Relaxed structures from a DFT study of interstitial F near the interface of amorphous Al2O3 on amorphous InGaZn4O7

They can include metastable forms and reference structures, such as a clean host or a free molecule. Learned potentials proposed many of the starting structures, and made any amorphous part.

A periodic cell (Al104FGa22In22O310Zn88, charge -1), relaxed in HSE06:
547
Lattice="11 11 0 -11 11 0 0 0 25.5228" pbc="T T T"
Zn 3.567 4.392 0.028
Al 3.609 12.336 0.034
Al -7.386 12.351 0.021
Zn 3.568 15.391 0.032
Zn 0.556 1.348 0.178
O -2.441 7.764 0.163
Zn 0.552 12.341 0.168
O -5.485 14.886 0.159
O 5.512 14.876 0.169
O -2.444 18.76 0.164
Al -0.313 4.594 0.337
Zn 2.242 6.961 0.34
Al -0.317 15.592 0.323
Zn 2.246 17.965 0.339
Zn -0.485 7.909 0.413
Zn -5.915 8.635 0.352
Zn 5.083 8.629 0.362
Zn -0.485 18.91 0.419
Ga -4.358 11.5 0.487
Ga 6.638 11.494 0.5
O -3.994 9.734 0.554
O 6.998 9.726 0.567
In -3.432 5.831 0.657
In -3.431 16.828 0.655
O -7.805 8.838 0.76
O 3.192 8.828 0.761
O 2.995 5.611 1.419
O -4.995 7.211 1.412
O 6.007 7.199 1.417
Zn -2.381 13.294 1.407
Zn 8.618 13.291 1.418
O 2.996 16.616 1.42
O 3.957 12.847 1.693
O -7.044 12.86 1.683
O -0.563 1.556 1.825
O -0.564 12.555 1.82
O -3.228 3.974 2.061
O -0.131 4.486 2.119
O 0.862 7.602 2.096
In -3.253 8.458 2.094
In 7.747 8.452 2.1
O -4.131 12.361 2.094
O 6.867 12.355 2.106
O -3.227 14.981 2.054
O -0.13 15.481 2.106
O 0.864 18.603 2.093
In -5.28 14.196 2.256
In 5.72 14.192 2.258
Zn 4.458 6.521 2.377
Zn 4.461 17.525 2.373
O -2.362 6.585 2.543
O -2.343 17.588 2.547
Zn 1.366 5.709 2.57
Zn -8.636 8.899 2.599
Zn 2.364 8.897 2.601
Zn 1.363 16.707 2.564
Zn -0.276 10.899 2.794
Zn 10.724 10.896 2.792
O -1.463 9.363 2.935
O -1.464 20.362 2.937
O -9.316 10.683 3.034
O 1.682 10.679 3.045
Ga -7.943 11.961 3.04
Ga 3.056 11.956 3.052
Zn 0.337 13.798 3.146
Zn 0.337 2.796 3.152
O 4.869 4.871 3.303
O 4.872 15.875 3.3
Zn -0.51 7.702 3.542
Zn -0.513 18.697 3.537
In -2.061 4.825 3.631
O -7.207 7.916 3.615
O 3.792 7.913 3.619
O -4.044 9.585 3.62
O 6.956 9.577 3.626
In -2.059 15.825 3.631
O 2.183 2.45 3.788
O -6.596 11.019 3.838
Zn -4.689 11.646 3.849
O 2.179 13.447 3.792
O 4.4 11.012 3.853
Zn 6.302 11.642 3.857
O 1.963 5.463 4.443
Zn -5.708 8.937 4.432
Zn 5.293 8.931 4.439
O -5.439 13.544 4.354
O 5.544 13.545 4.357
O 1.961 16.461 4.441
In 3.438 3.858 4.638
Ga -2.362 10.006 4.579
Ga 8.637 10.005 4.582
In 3.443 14.857 4.627
O -0.788 3.393 4.684
O -0.785 14.401 4.678
Zn -5.242 5.709 4.83
O -0.728 11.156 4.782
O 10.272 11.155 4.78
Zn -5.239 16.705 4.829
O 0.916 8.372 4.875
O 0.917 19.374 4.866
O -1.036 6.295 5.008
O -1.036 17.301 5.021
Zn 2.605 7.318 5.08
Zn 2.606 18.316 5.074
Zn -9.992 10.316 5.205
Zn 1.006 10.315 5.208
O -3.418 5.014 5.278
O -3.415 16.013 5.278
O -3.328 11.416 5.354
O 7.67 11.418 5.351
O -4.657 7.364 5.55
O 6.342 7.358 5.555
In 0.389 4.827 5.731
O -2.075 8.614 5.747
Zn 4.252 11.449 5.743
Zn -6.743 11.463 5.725
In 0.39 15.829 5.735
O -2.078 19.62 5.76
Ga -2.881 6.857 5.895
Zn -1.578 12.525 5.949
Zn 9.42 12.537 5.934
Ga -2.881 17.859 5.902
O -6.353 15.63 6.084
O 4.639 15.635 6.08
O -5.906 9.738 6.19
O 5.107 9.734 6.196
O -8.594 11.217 6.205
O 2.4 11.212 6.217
In -4.546 14.211 6.183
In 6.444 14.211 6.182
In -0.273 7.926 6.603
In -0.267 18.93 6.597
O 1.813 3.578 6.665
O 1.799 14.582 6.683
O 3.241 18.731 6.846
O 3.239 7.731 6.853
Zn -4.368 10.802 6.913
Zn 6.638 10.807 6.918
Zn 1.522 1.656 7.04
O -5.628 12.455 7.01
O 5.366 12.452 7.023
Zn 1.521 12.656 7.048
O 8.186 13.449 7.14
O -2.805 13.453 7.149
Zn -5.678 8.132 7.228
Zn 5.31 8.129 7.232
O 0.564 6.151 7.412
O 0.56 17.157 7.422
O 0.715 9.466 7.493
Zn -8.239 9.587 7.457
Zn 2.737 9.578 7.483
O 0.731 20.467 7.485
O -0.297 1.463 7.598
O -0.297 12.464 7.61
O -2.251 6.917 7.712
O -2.261 17.92 7.723
Zn 4.699 5.12 7.97
Zn 4.688 16.114 7.967
Zn 2.323 6.783 8.245
O 6.259 15.041 8.184
O -4.727 15.051 8.186
Zn 2.327 17.788 8.238
O -4.228 9.644 8.45
Ga 1.983 3.831 8.522
O -5.397 6.755 8.526
O 5.613 6.762 8.536
O 6.773 9.672 8.469
Ga 1.977 14.831 8.537
Zn -1.292 2.854 8.55
Zn -6.748 12.184 8.579
Zn 4.237 12.169 8.589
Zn -1.278 13.859 8.564
Zn 0.042 10.827 8.678
Zn 0.043 21.827 8.659
Zn -3.683 5.624 8.834
Zn -3.979 13.385 8.816
Zn 6.998 13.367 8.807
Zn -3.673 16.636 8.838
O -7.155 10.301 8.919
O 3.819 10.294 8.935
O -8.431 13.116 8.89
O 2.557 13.114 8.898
Zn -0.734 5.707 8.962
Zn -0.732 16.721 8.975
O 3.129 5.118 9.104
In -2.66 8.512 9.137
In 8.333 8.527 9.137
O 3.121 16.125 9.11
O -2.203 4.465 9.341
O 0.409 4.001 9.414
O 0.412 15.013 9.447
O -2.195 15.472 9.351
O -1.498 10.125 9.703
O 9.516 10.127 9.713
O 2.355 7.738 9.859
O -5.295 12.415 9.923
O 5.689 12.405 9.937
O 2.373 18.737 9.861
Zn -5.28 10.247 10.094
Zn 5.707 10.251 10.118
O -2.413 13.049 10.095
O 8.565 13.04 10.072
O -0.529 7.103 10.273
O -9.806 10.961 10.256
O 1.162 10.964 10.287
O -0.528 18.13 10.279
O -3.456 7.079 10.392
Zn -5.464 7.274 10.39
Zn 5.542 7.282 10.4
O -3.445 18.1 10.412
In -8.133 9.611 10.693
In 2.837 9.603 10.72
Ga -2.416 11.37 10.828
Ga 8.578 11.378 10.84
In -8.831 12.687 10.982
In 2.146 12.687 10.989
Ga -2.568 3.666 11.116
Ga 1.1 7.267 11.093
Ga -2.55 14.687 11.127
Ga 1.108 18.267 11.076
Zn 3.496 5.101 11.228
O -6.218 8.843 11.235
O 4.77 8.844 11.238
Zn 3.481 16.109 11.233
O 6.609 14.893 11.345
Zn 0.43 4.395 11.386
O -3.829 10.424 11.388
O 7.188 10.4 11.395
Ga -5.568 13.469 11.396
Ga 5.402 13.476 11.395
O -4.369 14.893 11.362
Zn 0.422 15.402 11.419
Zn -0.192 20.984 11.421
Zn -0.216 9.93 11.461
O -7.268 14.177 11.482
O 3.701 14.187 11.47
Zn -2.009 6.926 11.711
Zn -2.004 17.975 11.736
O -1.381 4.906 11.85
O -7.487 11.312 11.815
O 3.51 11.325 11.802
O -6.047 6.148 11.942
O 4.97 6.143 11.944
O -1.384 15.953 11.859
O 1.744 5.756 12.035
O 1.213 8.798 12.078
O 1.727 16.778 12.069
O 1.22 19.814 12.054
O 0.76 2.653 12.15
O -1.208 11.414 12.193
O 9.82 11.446 12.169
O 0.732 13.65 12.172
O -1.601 8.663 12.559
O -1.571 19.663 12.667
Zn -4.526 5.292 12.768
Zn -4.511 16.299 12.788
O -2.556 2.6 12.872
O -2.506 13.66 12.91
Zn -6.237 7.863 12.982
Zn 4.756 7.86 12.98
Zn -3.232 9.611 13.035
Ga -0.797 1.997 13.14
Zn 7.77 9.606 13.056
O -5.337 12.63 13.131
O 5.618 12.67 13.15
Ga -0.799 12.955 13.13
Al -6.848 11.536 13.415
Al 4.109 11.553 13.414
O -2.987 6.225 13.565
O -2.988 17.256 13.62
Zn 0.043 19.581 13.712
Zn -1.297 5.287 13.817
Zn -0.161 8.547 13.848
Zn -1.315 16.317 13.818
O 3.042 7.541 13.874
O 3.048 18.555 13.897
Al 2.054 6.076 14.012
Al 2.057 17.092 14.046
Zn 1.592 2.675 14.145
O -4.645 8.329 14.118
O 6.352 8.355 14.099
Ga -3.858 13.418 14.127
Ga 7.129 13.434 14.131
Zn -6.666 14.258 14.088
Zn 4.336 14.251 14.101
O 2.744 4.426 14.225
O 0.285 6.617 14.215
O 3.162 12.686 14.25
Zn 1.554 13.723 14.184
O -6.743 9.996 14.344
O 4.228 10.013 14.326
O -7.781 12.664 14.274
O -4.792 15.064 14.343
O 2.786 15.467 14.259
O 0.284 17.685 14.284
O 0.235 1.221 14.399
O -0.497 3.659 14.352
O -0.395 14.804 14.41
O 6.226 15.097 14.362
O 0.146 12.296 14.495
O -3.758 10.637 14.64
O 7.214 10.667 14.631
O 1.226 9.671 14.771
O 1.257 20.636 14.847
Al -3.346 7.351 14.902
Al 2.834 8.947 14.909
Al -8.121 8.947 14.956
Al -3.44 18.336 14.978
Al -5.186 9.769 15.278
Al 5.782 9.783 15.258
O -1.808 8.021 15.443
Al -10.622 11.004 15.567
Al 0.366 11 15.586
O -3.178 12.888 15.774
O 7.792 12.92 15.797
O -1.998 18.87 15.853
O 4.364 5.676 16.006
O 1.893 6.019 16.004
O 9.715 10.456 15.975
Al -2.836 11.177 16.016
Al 8.121 11.211 16.011
O 1.926 17.054 16.035
Al -0.27 3.746 16.074
Al 2.976 4.429 16.143
Al 0.25 6.672 16.055
O -1.26 10.433 16.062
Al -0.204 14.8 16.128
Al -5.085 15.779 16.059
Al 6 15.833 16.07
O 4.451 16.719 16.063
Al 0.277 17.718 16.103
O 1.485 3.266 16.242
O -6.402 14.241 16.156
O 4.595 14.238 16.151
Al 3.053 15.431 16.166
O -4.2 17.386 16.219
O -3.97 6.452 16.289
O 1.532 14.296 16.274
O -0.904 5.382 16.445
O -7.82 8.454 16.608
O 3.22 8.455 16.552
O -5.678 11.177 16.564
O 5.334 11.176 16.56
O -0.841 16.455 16.622
O -4.638 8.919 16.74
O 6.338 8.904 16.698
O 0.436 8.241 16.924
O -3.558 4.225 17
Al -1.255 8.845 16.967
O 0.993 11.559 17.044
O -3.571 15.172 16.97
Al -1.282 19.986 16.969
O -10.067 11.541 17.062
Al -6.163 12.793 17.124
Al 4.858 12.794 17.123
O 0.328 19.227 17.06
O -1.123 2.847 17.252
O -1.135 13.909 17.251
Al 3.496 6.488 17.378
Al 3.454 17.521 17.392
Al 1.604 2.022 17.53
Al 1.65 13.029 17.536
Al -3.029 13.541 17.525
Al 7.983 13.62 17.544
Al -2.483 5.591 17.56
Al -2.415 16.371 17.553
O 7.728 10.998 17.745
O -3.284 11.063 17.749
F -1.63 7.255 17.803
Al 6.412 7.453 17.779
Al 1.956 8.681 17.776
Al 1.912 19.693 17.838
O 3.075 4.721 17.93
Al -4.649 7.507 17.874
O -7.725 12.558 17.945
O 3.104 15.731 17.947
Al 6.073 10.237 17.974
Al -4.92 10.289 17.993
O 3.31 12.554 17.963
O -4.831 13.37 18.204
O 6.171 13.368 18.216
O 5.011 6.564 18.424
O -6.107 6.689 18.473
O 2.417 7.218 18.597
O -3.222 17.597 18.554
O 2.33 18.201 18.606
O -1.448 9.536 18.659
O -1.509 20.455 18.673
O -3.607 6.421 18.782
O 2.211 10.03 18.843
O 1.093 2.96 18.93
O -8.784 10.056 18.864
O 1.101 13.958 18.929
Al -0.81 3.122 19.09
O -1.834 4.63 19.07
O 5.986 8.816 19.08
O -5.007 8.885 19.117
O -2.196 12.926 19.089
O 8.779 12.931 19.099
Al -0.788 14.093 19.106
O -1.816 15.598 19.112
Al -2.04 11.164 19.233
Al 8.928 11.165 19.236
O 5.08 11.121 19.318
O -5.922 11.183 19.326
Al 3.317 11.34 19.252
Al -7.682 11.375 19.262
Al 2.511 4.194 19.484
Al 2.527 15.199 19.5
Al -5.261 14.105 19.726
Al 5.697 14.062 19.747
Al -5.777 5.941 20.048
Al -1.038 8.477 19.999
O 1.134 5.306 20.06
Al 5.183 5.936 20.063
O 0.697 8.395 20.145
O -7.058 14.106 20.109
O 3.907 14.074 20.133
O -4.551 15.701 20.053
O 1.142 16.298 20.076
Al -2.827 16.642 20.147
Al -1.003 19.531 20.07
Al -2.882 5.568 20.192
O 6.381 15.609 20.185
O 0.719 19.432 20.175
Al 2.004 6.98 20.306
O -0.31 11.291 20.286
O 10.665 11.269 20.271
Al 2.023 17.967 20.328
O -1.767 7.007 20.45
Al 1.154 10.137 20.412
Al -9.828 10.164 20.436
O -1.692 18.027 20.461
O 3.569 5.574 20.625
Al -5.969 8.64 20.579
Al 5.035 8.637 20.561
O -3.238 10.84 20.553
O 7.755 10.818 20.563
O 3.585 16.574 20.632
Al 6.093 11.321 20.843
O -8.566 11.445 20.801
O 2.446 11.402 20.794
O -0.482 3.052 20.936
Al -4.894 11.354 20.857
O -7.699 8.335 20.976
O 3.306 8.33 20.964
O -0.469 14.049 20.95
O -5.17 7.163 21.209
O 5.848 7.154 21.184
O 5.868 13.024 21.167
O -5.095 13.078 21.156
Al 0.569 4.374 21.413
Al 0.572 15.374 21.427
O -1.485 9.184 21.618
Al -0.269 1.451 21.662
O -5.717 10.002 21.652
O 5.295 9.976 21.661
Al -0.254 12.45 21.673
O -1.484 20.203 21.655
Al -6.745 13.636 21.847
Al 4.239 13.615 21.868
O 2.183 3.771 22.036
O -2.622 5.532 22.044
O -2.628 16.559 22.018
O 1.83 6.637 22.123
O 2.177 14.764 22.056
O 1.834 17.635 22.135
Al -1.991 7.3 22.169
Al -2.578 10.498 22.205
Al 8.403 10.498 22.232
Al -1.978 18.309 22.186
O -10.059 10.094 22.373
O 0.953 10.052 22.358
Al 3.277 5.34 22.491
O -1.762 12.142 22.529
O 9.227 12.141 22.529
Al 3.286 16.333 22.498
Al -8.663 11.337 22.588
Al 2.338 11.304 22.576
Al -8.026 8.064 22.742
Al 2.967 8.065 22.73
O 3.937 12.138 22.802
O -7.05 12.159 22.781
O -6.292 15.084 22.819
O 4.695 15.061 22.844
O 1.051 1.638 22.931
O 1.065 12.611 22.939
O -0.204 4.802 22.968
O -3.374 7.917 23.016
O 7.625 7.939 23.004
O -4.162 11.325 22.988
O 6.837 11.309 23.016
O -0.22 15.829 22.961
Al -5.035 7.212 23.08
Al 5.968 7.219 23.073
O -6.799 6.823 23.175
O 4.206 6.828 23.15
O -0.574 7.481 23.251
Al -0.39 9.293 23.341
Al -2.049 15.594 23.334
O -0.568 18.5 23.267
Al -2.037 4.575 23.353
Al -5.937 10.569 23.374
Al 5.061 10.561 23.384
O -3.446 14.388 23.397
O 7.553 14.377 23.416
Al -0.39 20.316 23.367
O -7.747 9.849 23.478
O 3.255 9.833 23.48
Al -3.106 12.664 23.538
Al 0.814 6.358 23.639
Al 7.89 12.656 23.555
Al 0.814 17.36 23.644
Al 1.63 3.284 23.762
Al 1.641 14.269 23.772
O -2.036 9.942 23.87
O 8.962 9.95 23.898
Al -4.961 15.222 23.995
Al 6.037 15.212 24.005
O 2.277 5.099 24.08
O -5.252 8.872 24.075
O 5.749 8.862 24.086
O 2.274 16.095 24.089
O -4.481 5.875 24.223
O 1.93 7.862 24.202
O -4.47 16.883 24.209
O 1.928 18.874 24.206
Al -3.301 8.892 24.535
Al 7.692 8.893 24.545
O -8.005 13.742 24.76
O 2.989 13.733 24.785
Al -8.886 9.573 24.988
Al 2.11 9.561 24.986
O 0.386 3.174 25.099
O -1.925 4.746 25.13
O 0.29 9.528 25.062
O -5.956 11.414 25.073
O 5.04 11.401 25.086
O 0.373 14.167 25.083
O -1.929 15.753 25.116
O 0.294 20.54 25.081
O -2.988 12.479 25.262
O 8.012 12.469 25.277
O 0.343 6.158 25.413
O 0.342 17.159 25.415
O -8.829 11.323 25.484
O 2.166 11.307 25.499
